Relaxed structures from a DFT study of SiH2Cl adsorbed on Si-terminated CoSi2(111) precovered with 3.4 (EtCp) per nm²

They can include metastable forms and reference structures, such as a clean host or a free molecule. Learned potentials proposed many of the starting structures, and made any amorphous part.

A slab (C35ClCo48H47Si97), relaxed in rev-vdW-DF2 with the first 72 atoms held:
228
Lattice="13.1029 0 0 -6.5515 11.3475 0 0 0 30" pbc="T T F"
Si 4.368 0 6
Si 10.919 0 6
Si 1.092 1.891 6
Si 7.643 1.891 6
Si -2.184 3.783 6
Si 4.368 3.783 6
Si 1.092 5.674 6
Si 7.643 5.674 6
Si -2.184 7.565 6
Si 4.368 7.565 6
Si -5.46 9.456 6
Si 1.092 9.456 6
Co 2.184 0 6.772
Co 8.735 0 6.772
Co -1.092 1.891 6.772
Co 5.46 1.891 6.772
Co 2.184 3.783 6.772
Co 8.735 3.783 6.772
Co -1.092 5.674 6.772
Co 5.459 5.674 6.772
Co -4.368 7.565 6.772
Co 2.184 7.565 6.772
Co -1.092 9.456 6.772
Co 5.459 9.456 6.772
Si 0 0 7.544
Si 6.551 0 7.544
Si 3.276 1.891 7.544
Si 9.827 1.891 7.544
Si 0 3.783 7.544
Si 6.551 3.783 7.544
Si -3.276 5.674 7.544
Si 3.276 5.674 7.544
Si 0 7.565 7.544
Si 6.551 7.565 7.544
Si -3.276 9.456 7.544
Si 3.276 9.456 7.544
Si 2.184 0 9.088
Si 8.735 0 9.088
Si -1.092 1.891 9.088
Si 5.46 1.891 9.088
Si 2.184 3.783 9.088
Si 8.735 3.783 9.088
Si -1.092 5.674 9.088
Si 5.459 5.674 9.088
Si -4.368 7.565 9.088
Si 2.184 7.565 9.088
Si -1.092 9.456 9.088
Si 5.459 9.456 9.088
Co 0 0 9.861
Co 6.551 0 9.861
Co 3.276 1.891 9.861
Co 9.827 1.891 9.861
Co 0 3.783 9.861
Co 6.551 3.783 9.861
Co -3.276 5.674 9.861
Co 3.276 5.674 9.861
Co 0 7.565 9.861
Co 6.551 7.565 9.861
Co -3.276 9.456 9.861
Co 3.276 9.456 9.861
Si 4.368 0 10.633
Si 10.919 0 10.633
Si 1.092 1.891 10.633
Si 7.643 1.891 10.633
Si -2.184 3.783 10.633
Si 4.368 3.783 10.633
Si 1.092 5.674 10.633
Si 7.643 5.674 10.633
Si -2.184 7.565 10.633
Si 4.368 7.565 10.633
Si -5.46 9.456 10.633
Si 1.092 9.456 10.633
Si 6.56 0.023 12.177
Si 3.29 1.886 12.176
Si 9.837 1.9 12.165
Si -0.003 3.772 12.169
Si 6.565 3.807 12.175
Si -3.268 5.689 12.173
Si 3.276 5.669 12.173
Si -0.028 7.57 12.183
Si 6.542 7.56 12.168
Si 3.256 9.445 12.171
Si -3.274 9.476 12.166
Si -6.541 11.334 12.189
Co 1.086 5.67 12.921
Co -5.44 9.428 12.941
Co 4.362 11.346 12.933
Co 1.1 1.885 12.958
Co 7.662 1.922 12.951
Co -2.185 3.788 12.965
Co 4.381 3.783 12.962
Co 7.656 5.696 12.954
Co -2.215 7.609 12.982
Co 4.365 7.559 12.954
Co 1.059 9.465 12.953
Co -2.163 11.336 12.962
Si 8.733 0.005 13.64
Si 2.181 3.787 13.65
Si 2.194 0.002 13.688
Si 5.479 1.903 13.67
Si 12.012 1.884 13.672
Si 8.75 3.792 13.732
Si -1.093 5.687 13.663
Si 5.452 5.671 13.723
Si 2.164 7.56 13.678
Si 5.456 9.453 13.654
Si 8.731 7.57 13.774
Si -1.09 9.469 13.791
Si 1.07 5.652 15.245
Si 7.65 5.673 15.2
Si -5.444 9.467 15.222
Si 4.38 0.002 15.279
Si 10.918 0.016 15.268
Si 1.11 1.902 15.324
Si 7.739 1.932 15.271
Si -2.112 3.761 15.287
Si 4.361 3.786 15.305
Si -2.228 7.637 15.268
Si 4.252 7.561 15.263
Si 1.064 9.444 15.263
Co -1.077 1.875 15.947
Co 5.51 1.883 15.935
Co 2.167 3.795 15.908
Co -1.122 5.733 15.933
Co 5.462 9.446 15.928
Co 2.183 11.301 15.896
Co 2.095 7.558 15.993
Co -4.352 11.341 15.973
Co 8.791 3.838 16.069
Co 5.477 5.702 16.051
Co 8.714 7.577 16.332
Co -1.1 9.454 16.285
Si 6.467 7.603 16.498
Si 6.582 0.048 16.595
Si 6.53 3.727 16.64
Si -3.213 5.675 16.566
Si -0.012 7.522 16.634
Si 6.56 11.317 16.599
Si 3.271 5.648 16.698
Si 3.325 9.443 16.739
Si -3.313 9.538 16.699
Si 3.334 1.883 16.764
Si 9.834 1.877 16.767
Si -0.05 3.842 16.824
C 6.446 6.053 17.985
C 8.676 4.932 18.057
C 7.562 7.137 18.104
C 1.853 7.547 18.073
C 7.155 4.698 18.178
C 8.88 6.473 18.196
H 8.728 0.582 18.384
C 2.621 6.274 18.463
C 2.745 8.734 18.507
C 9.509 1.332 18.637
H 2.135 2.712 18.627
H -1.603 3.579 18.624
Si -1.162 9.579 18.563
C 3.104 2.171 18.671
H 5.642 6.239 18.701
H 0.918 7.574 18.677
C -0.523 3.787 18.771
H 9.267 4.367 18.789
H 1.98 5.46 18.83
H 7.406 7.947 18.831
H 4.75 11.29 18.776
H 2.193 9.562 18.98
H 4.435 3.976 19.071
H -2.282 6.711 19.107
H 6.904 4.255 19.157
H -0.562 6.027 19.192
H -2.476 9.953 19.192
H 2.265 0.145 19.275
C 10.657 0.656 19.287
C -3.328 6.957 19.326
H 0.132 1.688 19.353
C 4.109 2.991 19.402
C 3.63 6.76 19.417
H -3.396 8.055 19.362
C 3.752 8.112 19.419
H -0.763 8.384 19.385
C 2.95 0.958 19.513
C -0.263 5.039 19.531
H 5.448 9.384 19.537
C 0.133 2.745 19.602
H 8.03 2.751 19.626
Cl 0.082 11.035 19.566
C 8.97 2.211 19.705
H 4.203 6.086 20.054
C 4.731 8.899 20.231
C 4.485 2.335 20.542
C 3.762 1.07 20.594
C 10.764 1.092 20.57
C 0.477 4.766 20.645
C 0.715 3.329 20.686
H 9.519 5.286 20.718
C 9.39 6.377 20.69
H 4.2 9.736 20.713
C 9.701 2.049 20.847
H 6.091 7.287 20.825
H 5.982 4.75 20.889
H 8.343 6.606 20.945
H 11.525 0.786 21.289
H 0.821 6.78 21.267
C 5.496 8.094 21.279
H 3.877 0.336 21.394
H 6.439 2.294 21.396
H 1.308 2.813 21.443
H -3.072 6.807 21.475
C 5.454 2.751 21.61
H 2.137 5.659 21.63
C 1.035 5.757 21.621
C 5.607 4.259 21.799
H 6.188 8.744 21.835
H 4.81 7.63 22.004
H 8.618 3.396 22.096
H -2.031 4.126 22.067
H 4.64 4.721 22.052
C 9.448 2.675 22.185
H 5.133 2.298 22.564
H 6.316 4.489 22.609
C 10.685 3.369 22.764
H 9.105 1.896 22.892
H 11.499 2.651 22.943
C 0.513 5.584 23.053
H -0.57 5.767 23.102
H 0.695 4.564 23.424
H 10.453 3.861 23.72
H 1.01 6.287 23.738

A slab (C35ClCo48H47Si97), relaxed in rev-vdW-DF2 with the first 72 atoms held:
228
Lattice="13.1029 0 0 -6.5515 11.3475 0 0 0 30" pbc="T T F"
Si 4.368 0 6
Si 10.919 0 6
Si 1.092 1.891 6
Si 7.643 1.891 6
Si -2.184 3.783 6
Si 4.368 3.783 6
Si 1.092 5.674 6
Si 7.643 5.674 6
Si -2.184 7.565 6
Si 4.368 7.565 6
Si -5.46 9.456 6
Si 1.092 9.456 6
Co 2.184 0 6.772
Co 8.735 0 6.772
Co -1.092 1.891 6.772
Co 5.46 1.891 6.772
Co 2.184 3.783 6.772
Co 8.735 3.783 6.772
Co -1.092 5.674 6.772
Co 5.459 5.674 6.772
Co -4.368 7.565 6.772
Co 2.184 7.565 6.772
Co -1.092 9.456 6.772
Co 5.459 9.456 6.772
Si 0 0 7.544
Si 6.551 0 7.544
Si 3.276 1.891 7.544
Si 9.827 1.891 7.544
Si 0 3.783 7.544
Si 6.551 3.783 7.544
Si -3.276 5.674 7.544
Si 3.276 5.674 7.544
Si 0 7.565 7.544
Si 6.551 7.565 7.544
Si -3.276 9.456 7.544
Si 3.276 9.456 7.544
Si 2.184 0 9.088
Si 8.735 0 9.088
Si -1.092 1.891 9.088
Si 5.46 1.891 9.088
Si 2.184 3.783 9.088
Si 8.735 3.783 9.088
Si -1.092 5.674 9.088
Si 5.459 5.674 9.088
Si -4.368 7.565 9.088
Si 2.184 7.565 9.088
Si -1.092 9.456 9.088
Si 5.459 9.456 9.088
Co 0 0 9.861
Co 6.551 0 9.861
Co 3.276 1.891 9.861
Co 9.827 1.891 9.861
Co 0 3.783 9.861
Co 6.551 3.783 9.861
Co -3.276 5.674 9.861
Co 3.276 5.674 9.861
Co 0 7.565 9.861
Co 6.551 7.565 9.861
Co -3.276 9.456 9.861
Co 3.276 9.456 9.861
Si 4.368 0 10.633
Si 10.919 0 10.633
Si 1.092 1.891 10.633
Si 7.643 1.891 10.633
Si -2.184 3.783 10.633
Si 4.368 3.783 10.633
Si 1.092 5.674 10.633
Si 7.643 5.674 10.633
Si -2.184 7.565 10.633
Si 4.368 7.565 10.633
Si -5.46 9.456 10.633
Si 1.092 9.456 10.633
Si 6.48 0.02 12.166
Si 13.027 -0.001 12.174
Si 3.308 1.89 12.183
Si 9.871 1.898 12.198
Si -0.064 3.771 12.163
Si 6.477 3.775 12.177
Si 3.334 5.634 12.17
Si -3.239 5.66 12.178
Si -0.092 7.551 12.152
Si 6.483 7.56 12.164
Si -3.236 9.452 12.178
Si 3.341 9.483 12.171
Co 1.055 1.889 12.878
Co 7.609 1.901 12.898
Co 1.066 5.651 12.862
Co 7.609 5.658 12.877
Co 1.057 9.477 12.852
Co 7.613 9.458 12.874
Co 4.356 0.004 13.136
Co -2.173 3.79 13.127
Co 4.365 7.556 13.115
Co 10.916 0.003 13.176
Co 4.367 3.761 13.196
Co -2.198 7.545 13.16
Si 2.119 7.563 13.307
Si 2.115 0.003 13.514
Si 8.676 0.016 13.526
Si 2.12 3.767 13.531
Si 8.664 7.562 13.482
Si 8.686 3.788 13.558
Si -1.026 9.448 13.725
Si -1.011 1.891 13.823
Si 5.539 1.88 13.828
Si -0.994 5.665 13.822
Si 5.529 5.671 13.78
Si 5.535 9.454 13.791
Si 1.477 9.413 15.128
Si 1.311 1.877 15.186
Si 7.89 1.918 15.207
Si 1.382 5.655 15.166
Si 7.879 5.707 15.18
Si -5.177 9.438 15.207
Si -1.745 3.78 15.415
Co 2.678 7.53 15.365
Si -1.754 11.273 15.41
Si 11.378 0.015 15.504
Si 4.816 3.757 15.487
Si -1.731 7.55 15.45
Si 4.87 7.571 15.487
Co -3.963 7.578 15.643
Co 9.128 0.011 15.728
Co 2.584 3.784 15.726
Co -3.97 11.317 15.701
Co 9.101 3.807 15.782
Co -0.61 9.409 16.003
Co 5.825 5.639 16.093
Co 5.855 9.481 16.102
Co -0.678 5.639 16.239
Co 5.816 1.83 16.28
Co -0.714 1.938 16.257
Si 3.476 1.866 16.465
Si 10.08 1.914 16.538
Si -3.049 5.726 16.504
Si 0.67 7.529 16.588
Si 0.501 11.288 16.565
Si 3.511 5.761 16.7
Si -2.949 9.437 16.683
Si 3.512 9.37 16.679
Si 7.033 3.812 16.808
Si 7.11 7.597 16.788
Si -5.988 11.311 16.782
Si 0.607 3.804 16.85
C 5.662 2.266 18.247
H -2.989 5.882 18.169
C 1.694 7.595 18.193
C 6.302 0.941 18.342
C -0.259 1.944 18.302
Si -1.395 5.31 18.286
C 2.701 6.424 18.416
C 2.573 8.853 18.373
H 5.665 0.089 18.611
C 0.613 0.706 18.581
H 4.635 2.377 18.599
H 5.945 6.747 18.625
H -3.186 8.027 18.612
H -0.551 8.47 18.602
C -2.751 9.048 18.615
H 1.975 9.739 18.641
C 0.611 3.158 18.696
C 6.666 3.277 18.719
H -1.929 3.971 18.672
H 8.166 5.25 18.737
C 6.969 7.179 18.707
H 11.886 1.931 18.833
H 2.168 5.548 18.811
C 7.558 1.161 19.077
C 1.896 1.26 19.095
H 1.032 7.553 19.08
C -1.339 9.034 19.082
C 1.865 2.607 19.247
C 7.909 6.169 19.249
C 7.757 2.485 19.332
H 3.54 3.954 19.287
H 6.296 4.143 19.282
H -6.394 11.329 19.281
H 8.236 0.358 19.364
H 2.72 0.641 19.431
H 0.153 3.852 19.416
C 3.596 7.047 19.45
H 9.467 3.742 19.511
C 3.471 8.399 19.482
C -3.43 9.871 19.635
H -4.495 10.059 19.623
H 6.378 9.145 19.67
C 6.959 8.231 19.754
H 10.245 1.374 20.038
C 2.859 3.446 19.998
C 8.868 3.065 20.143
H 4.205 6.458 20.141
H 4.745 10.018 20.117
Cl -0.95 6.067 20.218
C -1.217 9.744 20.244
H 2.304 4.266 20.487
C 8.349 6.571 20.472
C 3.933 9.379 20.517
H 0.878 9.506 20.547
H 4.278 1.888 20.628
C -2.531 10.27 20.577
H 3.1 10.086 20.686
C 9.788 2.035 20.792
C 7.742 7.85 20.809
H 8.422 3.715 20.918
C 3.669 2.697 21.058
H 9.061 6.035 21.099
C 0.006 9.902 21.093
H 10.602 2.533 21.338
H 0.2 10.977 21.267
H 9.239 1.397 21.503
H -2.751 10.877 21.458
H 4.352 3.386 21.576
H 5.134 8.018 21.721
H 3.001 2.246 21.807
C 4.329 8.753 21.851
H -5.115 9.661 21.92
C 7.944 8.575 22.112
H -0.259 8.11 22.311
H -3.017 8.192 22.273
H 3.465 8.237 22.297
C -0.105 9.19 22.448
H 4.675 9.52 22.559
H 7.053 8.427 22.749
C -3.922 8.129 22.892
H 0.813 9.333 23.039
H -0.949 9.578 23.037
H -4.023 7.089 23.238
H -3.773 8.758 23.782

A slab (C35ClCo48H47Si97), relaxed in rev-vdW-DF2 with the first 72 atoms held:
228
Lattice="13.1029 0 0 -6.5515 11.3475 0 0 0 30" pbc="T T F"
Si 4.368 0 6
Si 10.919 0 6
Si 1.092 1.891 6
Si 7.643 1.891 6
Si -2.184 3.783 6
Si 4.368 3.783 6
Si 1.092 5.674 6
Si 7.643 5.674 6
Si -2.184 7.565 6
Si 4.368 7.565 6
Si -5.46 9.456 6
Si 1.092 9.456 6
Co 2.184 0 6.772
Co 8.735 0 6.772
Co -1.092 1.891 6.772
Co 5.46 1.891 6.772
Co 2.184 3.783 6.772
Co 8.735 3.783 6.772
Co -1.092 5.674 6.772
Co 5.459 5.674 6.772
Co -4.368 7.565 6.772
Co 2.184 7.565 6.772
Co -1.092 9.456 6.772
Co 5.459 9.456 6.772
Si 0 0 7.544
Si 6.551 0 7.544
Si 3.276 1.891 7.544
Si 9.827 1.891 7.544
Si 0 3.783 7.544
Si 6.551 3.783 7.544
Si -3.276 5.674 7.544
Si 3.276 5.674 7.544
Si 0 7.565 7.544
Si 6.551 7.565 7.544
Si -3.276 9.456 7.544
Si 3.276 9.456 7.544
Si 2.184 0 9.088
Si 8.735 0 9.088
Si -1.092 1.891 9.088
Si 5.46 1.891 9.088
Si 2.184 3.783 9.088
Si 8.735 3.783 9.088
Si -1.092 5.674 9.088
Si 5.459 5.674 9.088
Si -4.368 7.565 9.088
Si 2.184 7.565 9.088
Si -1.092 9.456 9.088
Si 5.459 9.456 9.088
Co 0 0 9.861
Co 6.551 0 9.861
Co 3.276 1.891 9.861
Co 9.827 1.891 9.861
Co 0 3.783 9.861
Co 6.551 3.783 9.861
Co -3.276 5.674 9.861
Co 3.276 5.674 9.861
Co 0 7.565 9.861
Co 6.551 7.565 9.861
Co -3.276 9.456 9.861
Co 3.276 9.456 9.861
Si 4.368 0 10.633
Si 10.919 0 10.633
Si 1.092 1.891 10.633
Si 7.643 1.891 10.633
Si -2.184 3.783 10.633
Si 4.368 3.783 10.633
Si 1.092 5.674 10.633
Si 7.643 5.674 10.633
Si -2.184 7.565 10.633
Si 4.368 7.565 10.633
Si -5.46 9.456 10.633
Si 1.092 9.456 10.633
Si 6.543 0.011 12.177
Si 3.265 1.889 12.185
Si 9.813 1.912 12.183
Si -0.005 3.78 12.17
Si 6.536 3.795 12.174
Si -3.273 5.68 12.18
Si 3.273 5.659 12.177
Si 0.013 7.558 12.176
Si 6.548 7.578 12.171
Si 3.293 9.449 12.164
Si -3.266 9.461 12.178
Si -6.55 11.342 12.173
Co 10.919 0.009 12.928
Co 1.082 1.893 12.939
Co 7.638 5.687 12.933
Co -2.162 7.551 12.947
Co 1.105 9.466 12.9
Co 4.368 0.019 12.971
Co 7.61 1.907 12.969
Co -2.177 3.807 12.966
Co 4.369 3.753 12.977
Co 1.079 5.659 12.95
Co 4.374 7.558 12.962
Co -5.45 9.46 12.987
Si 8.741 0.008 13.642
Si 2.178 0.013 13.689
Si 12.005 1.895 13.688
Si 2.175 3.779 13.697
Si 8.732 3.799 13.655
Si 5.455 5.669 13.664
Si -4.353 7.57 13.672
Si 2.19 7.557 13.671
Si -1.076 9.464 13.657
Si 5.452 9.455 13.675
Si 5.445 1.888 13.8
Si -1.074 5.679 13.787
Si 7.617 5.739 15.245
Si -2.15 7.591 15.248
Si 1.162 9.465 15.176
Si 4.386 11.337 15.235
Si 1.004 1.905 15.252
Si 7.57 1.928 15.276
Si -2.12 3.829 15.277
Si 4.391 3.757 15.307
Si 1.087 5.664 15.27
Si 4.322 7.547 15.341
Si -2.195 11.326 15.298
Si 7.635 9.444 15.361
Co 8.744 0.037 15.917
Co 8.745 3.804 15.92
Co 5.461 5.655 15.925
Co -4.296 7.612 15.947
Co 5.429 9.43 15.938
Co -1.023 9.452 15.932
Co 2.152 0.005 15.968
Co 11.963 1.91 16.014
Co 2.173 3.792 15.981
Co 2.128 7.57 15.954
Co -1.055 5.699 16.233
Co 5.432 1.877 16.265
Si 9.776 5.676 16.501
Si 3.153 1.907 16.557
Si 9.794 1.912 16.552
Si 0.026 7.626 16.644
Si 0.054 11.292 16.591
Si 6.51 11.297 16.715
Si 6.606 3.874 16.758
Si 3.306 5.672 16.776
Si 6.584 7.577 16.759
Si 3.269 9.491 16.764
Si 0.065 3.769 16.864
Si -3.153 9.536 16.866
C 11.542 1.839 18.044
C 1.697 7.619 17.99
C 5.316 2.398 18.234
C 5.942 1.069 18.312
Si -1.661 6.058 18.419
C 12.175 0.514 18.454
C 2.546 6.416 18.473
C 2.421 8.878 18.484
H 5.3 0.234 18.603
H 10.569 1.959 18.578
H 4.297 2.545 18.614
C -0.593 2.924 18.552
H -2.397 7.333 18.618
H 0.757 7.559 18.606
C 6.348 3.393 18.689
H 7.908 5.452 18.727
C 6.605 7.325 18.697
H 1.729 9.699 18.742
H 4.908 11.056 18.667
H 1.918 5.578 18.817
H 5.594 6.877 18.79
C -3.115 9.805 18.845
H 2.18 0.347 18.867
C 7.211 1.264 19.035
H -2.588 5.024 19.005
H -1.121 3.741 19.067
H -3.926 9.072 19.057
H 6.003 4.273 19.246
C 7.659 6.399 19.195
H 7.862 0.442 19.332
C 7.433 2.586 19.289
C -3.553 11.145 19.315
H 9.271 3.655 19.367
C 0.039 0.882 19.499
C 0.309 2.215 19.494
H 6.079 9.369 19.542
C 3.334 7.019 19.579
C 3.22 8.373 19.636
C 6.713 8.491 19.611
H -1.367 8.592 19.709
C -1.946 9.509 19.73
H 2.345 2.719 19.89
H 0.541 0.146 20.125
C 8.569 3.161 20.069
H 1.193 4.006 20.237
Cl -0.369 6.115 20.177
C 1.345 2.921 20.32
H 3.874 6.412 20.311
C 8.258 6.946 20.285
C 3.77 0.192 20.365
H 9.736 1.319 20.36
H 4.409 10.01 20.374
C 7.651 8.244 20.572
C -1.783 10.517 20.639
H 8.185 3.984 20.697
C 3.656 9.29 20.739
H 9.082 6.507 20.85
H 3.683 1.127 20.92
C 9.323 2.158 20.942
H 0.613 9.093 21.039
H 2.785 9.92 21.001
H 10.165 2.648 21.453
H 6.421 0.14 21.563
H -4.068 9.504 21.597
H 8.66 1.727 21.709
C -5.085 9.102 21.745
C 1.323 2.518 21.798
H 5.052 7.973 21.768
H 7.34 9.971 21.787
C -0.783 10.613 21.751
H 1.478 1.437 21.927
C 4.17 8.589 21.993
C 0.062 9.36 21.954
H -0.566 8.494 22.212
H 0.354 2.777 22.251
H 2.111 3.043 22.358
H 3.393 7.937 22.42
H -1.322 10.855 22.686
H 4.459 9.324 22.759
H 0.795 9.503 22.762
H 8.691 7.509 23.083
C 7.978 8.347 23.08
H 6.977 7.937 23.28
H -4.858 9.015 23.912

A slab (C35ClCo48H47Si97), relaxed in rev-vdW-DF2 with the first 72 atoms held:
228
Lattice="13.1029 0 0 -6.5515 11.3475 0 0 0 30" pbc="T T F"
Si 4.368 0 6
Si 10.919 0 6
Si 1.092 1.891 6
Si 7.643 1.891 6
Si -2.184 3.783 6
Si 4.368 3.783 6
Si 1.092 5.674 6
Si 7.643 5.674 6
Si -2.184 7.565 6
Si 4.368 7.565 6
Si -5.46 9.456 6
Si 1.092 9.456 6
Co 2.184 0 6.772
Co 8.735 0 6.772
Co -1.092 1.891 6.772
Co 5.46 1.891 6.772
Co 2.184 3.783 6.772
Co 8.735 3.783 6.772
Co -1.092 5.674 6.772
Co 5.459 5.674 6.772
Co -4.368 7.565 6.772
Co 2.184 7.565 6.772
Co -1.092 9.456 6.772
Co 5.459 9.456 6.772
Si 0 0 7.544
Si 6.551 0 7.544
Si 3.276 1.891 7.544
Si 9.827 1.891 7.544
Si 0 3.783 7.544
Si 6.551 3.783 7.544
Si -3.276 5.674 7.544
Si 3.276 5.674 7.544
Si 0 7.565 7.544
Si 6.551 7.565 7.544
Si -3.276 9.456 7.544
Si 3.276 9.456 7.544
Si 2.184 0 9.088
Si 8.735 0 9.088
Si -1.092 1.891 9.088
Si 5.46 1.891 9.088
Si 2.184 3.783 9.088
Si 8.735 3.783 9.088
Si -1.092 5.674 9.088
Si 5.459 5.674 9.088
Si -4.368 7.565 9.088
Si 2.184 7.565 9.088
Si -1.092 9.456 9.088
Si 5.459 9.456 9.088
Co 0 0 9.861
Co 6.551 0 9.861
Co 3.276 1.891 9.861
Co 9.827 1.891 9.861
Co 0 3.783 9.861
Co 6.551 3.783 9.861
Co -3.276 5.674 9.861
Co 3.276 5.674 9.861
Co 0 7.565 9.861
Co 6.551 7.565 9.861
Co -3.276 9.456 9.861
Co 3.276 9.456 9.861
Si 4.368 0 10.633
Si 10.919 0 10.633
Si 1.092 1.891 10.633
Si 7.643 1.891 10.633
Si -2.184 3.783 10.633
Si 4.368 3.783 10.633
Si 1.092 5.674 10.633
Si 7.643 5.674 10.633
Si -2.184 7.565 10.633
Si 4.368 7.565 10.633
Si -5.46 9.456 10.633
Si 1.092 9.456 10.633
Si 6.567 0.019 12.179
Si 3.293 1.882 12.174
Si 9.831 1.894 12.166
Si 0.001 3.777 12.164
Si 6.575 3.787 12.18
Si -3.267 5.696 12.168
Si 3.28 5.665 12.169
Si -0.016 7.595 12.189
Si 6.541 7.553 12.165
Si 3.25 9.447 12.179
Si -3.281 9.472 12.165
Si 6.545 11.327 12.187
Co 1.099 1.881 12.944
Co -2.187 3.79 12.942
Co 1.087 5.676 12.916
Co 4.362 7.556 12.945
Co 7.654 9.423 12.942
Co -2.164 11.327 12.948
Co 4.336 11.339 12.946
Co 7.674 1.893 12.974
Co 4.386 3.776 12.957
Co 7.659 5.691 12.952
Co -2.209 7.613 12.978
Co 1.077 9.492 12.997
Si 12.01 1.883 13.637
Si 2.183 3.784 13.637
Si 5.478 1.893 13.677
Si 8.75 3.79 13.726
Si -1.091 5.693 13.656
Si 5.455 5.667 13.712
Si 2.166 7.562 13.679
Si 5.446 9.448 13.655
Si -4.361 11.345 13.671
Si 8.735 0.005 13.793
Si 8.732 7.568 13.768
Si -1.081 9.472 13.796
Si -2.093 3.802 15.236
Si 1.076 5.646 15.237
Si 7.653 5.674 15.201
Si 4.257 7.549 15.247
Si -5.453 9.461 15.219
Si 4.37 0.002 15.254
Si 10.903 -0.001 15.254
Si 1.117 1.898 15.305
Si 7.723 1.935 15.283
Si 4.367 3.783 15.3
Si -2.227 7.631 15.261
Si 1.105 9.488 15.312
Co -1.082 1.883 15.899
Co 5.502 1.881 15.947
Co 2.174 3.786 15.893
Co -1.113 5.739 15.931
Co 5.451 9.447 15.933
Co 5.479 5.701 16.039
Co 2.102 7.55 15.985
Co -4.357 11.334 15.954
Co 8.803 3.848 16.064
Co 2.181 11.342 16.205
Co 8.716 7.573 16.332
Co -1.093 9.452 16.273
Si 6.466 7.602 16.499
Si 6.494 0.054 16.643
Si 6.528 3.729 16.645
Si -3.198 5.675 16.593
Si -0.002 7.522 16.624
Si 6.555 11.327 16.572
Si 9.897 1.934 16.657
Si 3.273 5.639 16.689
Si -3.312 9.535 16.678
Si 3.327 1.873 16.765
Si -0.041 3.828 16.79
Si 3.336 9.366 16.77
H 8.626 0.02 17.964
C 6.427 6.075 17.991
C 8.627 4.902 18.069
C 7.571 7.138 18.097
C 1.855 7.507 18.071
C 9.349 0.906 18.231
C 7.101 4.704 18.195
C 8.87 6.434 18.212
H -1.64 3.604 18.534
C 2.609 6.222 18.457
C 2.758 8.678 18.533
H 2.051 2.64 18.607
Si -1.196 9.486 18.552
H 4.695 11.074 18.626
C 3.025 2.111 18.668
C -0.554 3.749 18.723
H 5.625 6.289 18.701
H 0.917 7.538 18.672
H 9.204 4.326 18.804
H 1.956 5.406 18.798
H 7.425 7.955 18.818
H 7.675 2.277 18.936
C 10.503 0.42 19.013
H 2.202 9.503 19.008
H 2.193 0.058 19.183
C 8.634 1.817 19.163
H 4.327 3.914 19.161
H 6.842 4.272 19.179
H -0.494 5.979 19.191
H -2.526 9.858 19.156
H -0.038 1.604 19.276
H -2.408 6.323 19.347
H -3.154 7.926 19.313
H -0.855 8.239 19.321
C -3.369 6.853 19.39
C 2.861 0.869 19.467
C 3.996 2.918 19.453
C -0.253 4.97 19.516
C 3.593 6.687 19.451
C 3.725 8.037 19.475
C 0.01 2.654 19.553
H 5.447 9.269 19.682
Cl 0.042 10.855 19.659
H 4.144 5.999 20.093
C 10.484 1.016 20.238
C 9.334 1.893 20.338
C 4.675 8.81 20.334
C 3.64 0.955 20.574
C 4.346 2.231 20.583
C 0.582 3.183 20.669
C 0.427 4.632 20.65
C 9.06 6.585 20.741
H 8.727 5.54 20.831
H 4.139 9.667 20.776
H 8.186 7.234 20.889
H 11.235 0.886 21.017
H 5.902 4.589 20.965
H 5.935 7.157 21.024
H 8.198 3.421 21.299
H 10.686 4.105 21.34
H 0.853 6.606 21.346
H 3.742 0.197 21.353
H 1.117 2.622 21.437
C 5.348 7.993 21.434
H 6.243 2.125 21.539
C 9.006 2.715 21.549
H -3.335 6.782 21.56
C 5.27 2.626 21.695
C 0.965 5.564 21.692
H 2.052 5.389 21.802
C 5.474 4.128 21.868
H 6.031 8.622 22.023
C 10.216 3.472 22.108
H 4.516 4.632 22.074
H 4.602 7.566 22.121
H 8.599 2.056 22.339
H 10.989 2.779 22.469
H 4.879 2.203 22.637
H 6.158 4.346 22.702
H 9.921 4.115 22.952
H -0.784 5.619 22.994
C 0.29 5.391 23.059
H 0.389 4.357 23.422
H 0.739 6.059 23.808
